Mg5AgZn2 [No. 140], Cd(Zn), 25% Cd by PBEsol -> D(E) averaged from about 0.4 eV below to about 0.4 eV above E_F 0.333 states/eV per atom
HMnNiO3 [No. 36], Ag(Mn), 1 in 4 by HSE06 -> a 2.882 Å, b 14.68 Å, cell parameter along the c axis 5.318 Å, average distance from the dopant site to its 5 nearest neighbors 2.116 Å, lattice volume change on a per-atom basis 2.167 %
SrPd3P [C2/m], Au substituting for Pd (12-fold site), 1 in 18 by WC -> D(E) averaged from about 0.4 eV below to about 0.4 eV above E_F 0.407 states/eV per atom
Mg2VO4 [Fd-3m], Ni substituting for V, 1 in 4 by LDA -> D(E) averaged from about 0.4 eV below to about 0.4 eV above E_F 0.675 states/eV per atom, total spin magnetic moment of the cell 0.043 μB, largest local spin magnetic moment μ_spin 0.066 μB, spin polarization near the Fermi level 9.77 %
Zr2Pd4ZnAl [P-3m1], neutral Al vacancy, 72-atom cell by r2SCAN -> mean outward displacement of first-shell atoms from the defect site -0.037 Å, maximum host-atom displacement Δr_max 0.074 Å
RuTlF6 [No. 166], (11-20) slab, 11.5 Å film by HSE06 -> total magnetic moment per atom 0.38 μ_B/atom
In5Ga2Te5Se2 [No. 1], neutral Va(Se) (next to 6 In), 42-atom cell by HSEsol -> D(E) averaged from about 0.4 eV below to about 0.4 eV above E_F 0.325 states/eV per atom
Ba3Nb2TiO9 [No. 164], neutral Ti(Nb), 30-atom cell by PBEsol+DMFT -> maximum dynamically screened moment of a d shell in the paramagnetic state 0.274 μB, highest instantaneous on-site magnetic moment of the d electrons 1.515 μB
WMo2VTe8 [No. 187], neutral Mo(i), 36-atom cell by r²SCAN+rVV10 -> maximum host-atom displacement Δr_max 0.376 Å
Rh3Sn4, (100) film, about 12 Å thick, with Ni for the outermost Rh by HISS -> computed energy band gap 0.00 eV
YZnGa [No. 186], Cu(Zn), 1 in 8 by PBEsol -> D(E) averaged from about 0.4 eV below to about 0.4 eV above E_F 0.363 states/eV per atom
SrNiGe2 [No. 166], (11-20) slab, 8.0 Å film by LDA (remark: doubtful: it includes the strain energy of another functional's geometry) -> γ_surf 1.08 J m-2
Pt2In3, (0001)-oriented film, about 11 Å thick, with Ga for the outermost In by HSE06 (remark: doubtful) -> vacuum work function 4.75 eV
SrPtGa2Si [No. 42] by PBEsol -> D(E) averaged from about 0.4 eV below to about 0.4 eV above E_F 0.401 states/eV per atom
W2MoS5Te [No. 156], neutral Va(Mo), 36-atom cell by rVV10 (remark: doubtful: the moment doesn't fit the electron count, so bands are partly filled on this k-mesh) -> total spin magnetic moment of the cell 2.5 μB, largest local spin magnetic moment μ_spin 0.228 μB
Hf5ZrS2Se10 [P1] by rev-vdW-DF2 -> computed energy band gap 0.41 eV